DFT results

HSE06 on r2SCAN+rVV10 geometries gives an unsupported 6-cation-layer Hf0.5Zr0.5O2 (100) slab cleaved from the centrosymmetric orthorhombic Pbcn phase (Miller indices referred to a 4.9 × 5.7 × 5.2 Å cell, alternating Hf and Zr planes, 1 H2O adsorbed per 30 Å² cell on each surface) (remark: not checked against measurements; sensitive to the arrangement of H; the k-mesh can miss a band edge) an ionisation energy (mean of both faces) of 7.55 eV, an electron affinity (mean of both faces) of 2.08 eV and a theoretical band gap (counting any surface states) of 5.5 eV.
HSE06 on r2SCAN+rVV10 geometries predicts that the 5-cation-layer rutile (P42/mnm) GeO2(100) slab in vacuum (clean slab) (remark: this method missed its lab check; the k-mesh can miss a band edge) has an ionisation energy (from the bulk band edge, mean of both faces) of 9.58 eV.
r2SCAN+rVV10 predicts that an unsupported 8-cation-layer slab model of the (0001) surface of α-Al2O3 (corundum, R-3c) (reference cell for hkl: 4.8 × 4.8 × 13.0 Å, adsorbate loading per face: 2 HF per 20 Å²) (remark: not checked against measurements; sensitive to the arrangement of H; the k-mesh can miss a band edge) has an ionisation energy (face with the higher vacuum level) of 7.29 eV and an ionisation energy (face with the lower vacuum level) of 5.80 eV.
one-shot HSE06 on r2SCAN+rVV10 orbitals and geometries gives a vacuum-separated ZrO2 (001) slab containing 6 cation planes and constructed from the non-centrosymmetric orthorhombic structure (space group Pca2_1) (polarization axis c, -3% applied biaxial strain, 1 OH⁻ bound to the positively poled surface and as many H⁺ to the negatively poled one per 25 Å² cell) (remark: not checked against measurements; sensitive to the arrangement of H; the k-mesh can miss a band edge) an ionisation energy (polarization's positive face) of 6.74 eV, an ionisation energy (polarization's negative face) of 7.48 eV, an electron affinity (polarization's positive face) of 2.45 eV, an electron affinity (polarization's negative face) of 3.19 eV and a theoretical band gap (counting any surface states) of 4.3 eV.
r2SCAN+rVV10 predicts that a freestanding anatase-phase (I41/amd) TiO2 nanosheet with (001) faces and 6 cation layers (double-sided adsorption, 3 HCl per side per (2×2) cell of 57 Å²) (remark: not checked against measurements; sensitive to the arrangement of H; the k-mesh can miss a band edge) has an ionisation energy (face with the higher vacuum level) of 7.81 eV, an ionisation energy (face with the lower vacuum level) of 7.77 eV, an electron affinity (face with the higher vacuum level) of 5.87 eV, an electron affinity (face with the lower vacuum level) of 5.84 eV and a theoretical band gap (counting any surface states) of 1.9 eV.
one-shot HSE06 on r2SCAN+rVV10 orbitals and geometries gives a free-standing (001) slab of monoclinic (P21/c) HfO2 with 6 cation layers (both in-plane lattice parameters strained by -1.5%, bare faces) (remark: this method missed its lab check; the k-mesh can miss a band edge) an ionisation energy (from the bulk band edge, mean of both faces) of 8.65 eV.
r2SCAN+rVV10 gives an unsupported (210) nanosheet of 5 cation layers taken from cubic rock-salt MgO (Fm-3m) (clean slab) (remark: the same calculation in HSE06 missed its lab check; the k-mesh can miss a band edge) an ionisation energy (from the bulk band edge, mean of both faces) of 5.34 eV.